Calculated properties

Measurements on unstrained LiF (Fm-3m) find a band gap of 14.2 eV. At the HSE06 level, rock salt LiF (+0.8% biaxial strain in the (110) plane) shows a computed band gap of 11.33 eV.
According to HSE06, tetragonal Mg4Zn3In (P4/mmm, #123) has a computed band gap of 0.00 eV.
According to HSE06, rhombohedral AlVCl6 (R-3, #148) has a highest zone-centre vibration of the computed cell of 341.5 cm⁻¹, a largest spin moment on one atom of 1.849 μB and an energy of mixing from VCl3 and AlCl3 in the R-3c structure of -0.996 meV/atom.
At the PET-OMAD-S (machine-learned potential) level, tetragonal LiCaBN2 (I-4m2, #119) shows an elastic constant C44 of 5.71 GPa, a Poisson's ratio (Hill average) of 0.402, a longitudinal speed of sound in a polycrystal of 6.609 km/s, a transverse speed of sound in a polycrystal of 2.674 km/s and an elastic Debye temperature of 358.4 K.